Crystal; Symmetry; Functional; Surface energy σ [J m⁻²]
TaCoTe2 (100); No. 14; r²SCAN+rVV10; 0.19